First-principles data

| Crystal | Space group | Case | Functional | Remark | Result |
|---|---|---|---|---|---|
| AgCd2AlSe4 | Amm2 | - | DFT-r2SCAN | - | crystallographic density Dx 5.172 g cm⁻³; mean nearest-neighbour distance 2.484 angstrom |
| WPtNi2Al4 | R3m | +0.75% uniaxial strain parallel to [11-20] | DFT-HSE06 | - | volume 13.3 Å3/atom |
| Eu2Rh2Al8SiGe3 | I4mm | at 16 GPa | SOGGA | doubtful | spin polarization near the Fermi level 62.26 % |
| Cd3Hg2S3Te2 | I-4m2 | - | vdW-DF3-opt1 | - | volume 29.0 Å3/atom |
| Mn2CSb | P63/mmc | - | rev-vdW-DF2 | - | total magnetic moment per atom 1.04 μB/atom |
| Nb4P5 | I4/m | +1% biaxial strain in the (001) plane | GAM | - | electronic density of states near the Fermi level (within about 0.2 eV) 0.478 states/eV per atom |
| FeCoNi3 | R3m | - | DFT-r2SCAN | - | cell length a 2.476 angstrom; c-axis lattice parameter 30.56 angstrom; crystallographic density Dx 8.930 g cm⁻³; mean nearest-neighbour distance 2.471 angstrom; smallest first-neighbour distance of nickel 2.465 angstrom; longest Ni–neighbour distance in the first coordination sphere 2.507 angstrom |
| YI3 | - | sheet, on the lattice of NpI3 | DFT-HSE06 | - | effective mass of electrons 0.56 m_e |
| LaScAl2O6 | P-3m1 | +1% uniaxial strain parallel to [11-20] | GW (G0W0 from r²SCAN) | - | theoretical direct band gap 5.636 eV; median energy of optical excitations 11.31 eV |
| Fe6In2N | Fm-3m | - | DFT-PBEsol | - | total magnetic moment per atom 1.11 μB/atom |
| NaClF | I4/mmm | +1.6% biaxial strain in the (110) plane, other dimensions held | DFT-PBEsol | - | theoretical Eg 1.90 eV |
| NbSiC2 | R3m | - | vdW-DF-cx | - | volume 12.4 Å3/atom |
| Mg4LaGe3 | P4/mmm | - | MS1 | - | theoretical Eg 0.00 eV |
| C6H2B2Cl2S4 | P-1 | at 2 gigapascals | optB88-vdW | doubtful | effective mass of electrons 3.38 m_e |
| V6WFe | Amm2 | - | SevenNet-l3i5 (machine-learned potential) | - | bulk modulus B 195 GPa |
| KFeO3 | R-3 | - | DFT-HSE06 | doubtful | mh* (harmonic average over directions) 2.143 m_e |